1. Mo1 O6 Ta1 V2 (space group R3): r2SCAN+U computed smallest valence-to-conduction band separation at the same k-point 1.67 eV, computed band gap with SOC 1.55 eV
2. AgTeO4 (space group C2/c): r2SCAN mean Ag Bader volume 16.2 Å3, mean Te Bader volume 9.0 Å3, mean O Bader volume 13.2 Å3
3. Sr2Ca4As3F2 (space group I4/mmm): r2SCAN imaginary dielectric function ε2 (interband only) at 0.5 eV 6.6, imaginary dielectric function ε2 (interband only) at 0.75 eV 1.4, imaginary dielectric function ε2 (interband only) at 1 eV 2.9, imaginary dielectric function ε2 (interband only) at 1.25 eV 4.3, imaginary dielectric function ε2 (interband only) at 1.5 eV 1.8, imaginary dielectric function ε2 (interband only) at 2 eV 1.6
4. B5 Eu2 Os3 (space group C2): r2SCAN imaginary dielectric function ε2 (interband only) at 0.5 eV 42, imaginary dielectric function ε2 (interband only) at 0.75 eV 23, imaginary dielectric function ε2 (interband only) at 1 eV 19, imaginary dielectric function ε2 (interband only) at 1.25 eV 15, imaginary dielectric function ε2 (interband only) at 1.5 eV 15, imaginary dielectric function ε2 (interband only) at 2 eV 14
5. Br8 Np2 Pb1 (space group C2/m): r2SCAN+rVV10 shifted to the HSE06 gap n (λ = 589 nm, E at 41° to c) 2.02, index of refraction at 42° to the a-axis for a wavelength of 589 nm 2.18, refractive index for 589 nm light polarised parallel to the b-axis 2.21
6. Hf2Ti3In2 (space group C2/m): r2SCAN C46 -14.7 GPa
7. Eu1 O16 Pt2 S4 (space group C2/m): r2SCAN net magnetization 0.18 T, DOS spin polarization at EF 100 %
8. Ba8RhAs3I4 (space group R-3m): r2SCAN+rVV10 Ba–Rh nearest-neighbor distance 3.13 Å, Ba–As nearest-neighbor distance 3.23 Å, Ba–I nearest-neighbor distance 3.65 Å
9. Ir6 Mn1 W5 (space group Immm): r2SCAN mean W Bader volume 13.1 Å3, mean Mn Bader volume 9.9 Å3, mean Ir Bader volume 16.9 Å3
10. Co2As2O5 (space group P-1): r2SCAN+U E_above_hull 0.0 meV per atom, density 4.76 g/cm^3
11. C4H4ClN3 (space group P2_1/c): r2SCAN+rVV10 C46 -2.2 GPa
12. Bi1 Br6 Tl3 (space group P2_1/c): r2SCAN+rVV10 EFG Vzz (Bi) -1.67 ×10²¹ V/m², Bi quadrupolar asymmetry parameter ηQ 0.48, absolute value of the nuclear quadrupole coupling constant of bismuth 17.0 MHz, position of the highest-frequency peak in the bismuth NQR spectrum 2.78 MHz